First-principles data

PBE gives InGaP₂ (Cm, no. 8) a lattice constant a of 15.03 angstrom, a lattice parameter b of 4.039 angstrom, a unit cell dimension c of 9.680 angstrom, a mass per unit volume of 4.342 g/cm3, an average distance from each atom to its closest neighbor of 2.435 angstrom and a conventional unit-cell parameter β of 105.7 °. PBEsol gives AuCuSn₈ (C222, no. 21) a lattice constant a of 6.429 angstrom, a lattice parameter b of 11.59 angstrom, a unit cell dimension c of 6.442 angstrom, a mass per unit volume of 8.371 g/cm3 and an average distance from each atom to its closest neighbor of 2.770 angstrom. PBEsol gives Ca₃NiReSe₇ (I4mm, no. 107) a lattice constant a of 4.124 angstrom, a unit cell dimension c of 32.09 angstrom, a mass per unit volume of 5.587 g/cm3, an average distance from each atom to its closest neighbor of 2.572 angstrom, a shortest Re–neighbor distance in the first coordination shell of 2.442 angstrom and a maximum distance from Re to its first-shell neighbors of 2.450 angstrom. PBEsol gives NbW (Cmmm) (-1.5% uniaxial strain along [010]) a lattice constant a of 3.212 angstrom, a lattice parameter b of 4.448 angstrom, a unit cell dimension c of 4.582 angstrom, a mass per unit volume of 14.04 g/cm3, an average distance from each atom to its closest neighbor of 2.743 angstrom and a shortest W–neighbor distance in the first coordination shell of 2.743 angstrom. PBE predicts that Bi4O4SeTe (C2/m) (+3% uniaxial strain along [001]) has a lattice constant a of 13.16 angstrom, a lattice parameter b of 3.932 angstrom, a unit cell dimension c of 8.190 angstrom, a mass per unit volume of 9.087 g/cm3, an average distance from each atom to its closest neighbor of 2.550 angstrom and a shortest O–neighbor distance in the first coordination shell of 2.337 angstrom. rev-vdW-DF2 predicts that VSnHfSe₆ (P3m1, no. 156) has a lattice constant a of 3.695 angstrom, a unit cell dimension c of 18.06 angstrom, a mass per unit volume of 6.394 g/cm3 and an average distance from each atom to its closest neighbor of 2.642 angstrom. PBEsol predicts that GeSi₂O₆ (C2, no. 5) (-1.6% [001] uniaxial strain) has a lattice constant a of 8.707 angstrom, a lattice parameter b of 4.932 angstrom, a unit cell dimension c of 5.434 angstrom, a mass per unit volume of 3.200 g/cm3, an average distance from each atom to its closest neighbor of 1.649 angstrom and a shortest Si–neighbor distance in the first coordination shell of 1.632 angstrom. PBE predicts that HfTiB₂ (P2₁/m, no. 11) (+1% equibiaxial strain in (001)) has a lattice constant a of 4.812 angstrom, a lattice parameter b of 3.179 angstrom, a unit cell dimension c of 6.339 angstrom, a mass per unit volume of 8.496 g/cm3, an average distance from each atom to its closest neighbor of 2.151 angstrom and a shortest B–neighbor distance in the first coordination shell of 1.863 angstrom.